First-principles data

BaGe2S5 in Fd-3m, holes / r²SCAN with spin–orbit coupling / S (600 K, doping 1e+18 cm⁻³) 704 μV K⁻¹ / S (600 K, doping 1e+19 cm⁻³) 505 μV K⁻¹ / S (600 K, doping 1e+20 cm⁻³) 308 μV K⁻¹ / S (600 K, doping 1e+21 cm⁻³) 126 μV K⁻¹